First-principles data

According to mBEEF, the (11-20) surface of MgPbSe2 in R3m (6.0 Å film) (remark: doubtful: it includes the strain energy of another functional's geometry) has a surface energy σ of 0.32 J/m2. At the r²SCAN+rVV10 level, the (100) face of Hf$_2$Ni$_2$Sn in P4$_2$/mnm (7.0 Å thick) (remark: doubtful: it includes the strain energy of another functional's geometry) shows a surface energy σ of 2.29 J/m2. According to HSE06 hybrid DFT, the (001) face of Sc$_3$Ag$_2$Ga$_4$ in C2/m (14.5 Å thick) (remark: doubtful: it includes the strain energy of another functional's geometry) has a surface energy σ of 1.13 J/m2. According to MACE-MPA-0 (machine-learned potential), the (100) face of Cd$_5$HgTe$_6$ in C2 (20.7 Å thick) has a surface energy σ of 0.17 J/m2. At the PET-OMAD-S (machine-learned potential) level, the (11-20) face of V$_2$Ru$_3$Ge$_2$ in R3m (4.1 Å thick) shows a surface energy σ of 2.05 J/m2. At the DFT (PBEsol) level, the (110) face of YScAgCu in F-43m (7.2 Å thick) shows a surface energy σ of 1.24 J/m2. According to DFT (PBEsol), the (11-20) surface of BaSr2Cu in R-3m (4.3 Å film) has a surface energy σ of 0.51 J/m2. At the PBEsol+D3(BJ) level, the (100) face of Au$_5$Ag in Cmmm (12.4 Å thick) (remark: doubtful: it includes the strain energy of another functional's geometry) shows a surface energy σ of 2.13 J/m2. At the MACE-MPA-0 (machine-learned potential) level, the (311) face of Fe$_3$Ge in Pm-3m (6.5 Å thick) shows a surface energy σ of 2.05 J/m2. According to DFT (PBEsol), the (001) face of Au$_3$Ag$_2$In$_2$ in P-1 (6.6 Å thick) has a surface energy σ of 0.93 J/m2. According to r²SCAN+rVV10, the (001) face of Ta$_2$Nb$_2$Mn in I4/mmm (8.1 Å thick) has a surface energy σ of 3.14 J/m2. At the r²SCAN+rVV10 level, the (110) face of TiNb$_2$Mo in F-43m (9.1 Å thick) (remark: doubtful: it includes the strain energy of another functional's geometry) shows a surface energy σ of 2.44 J/m2.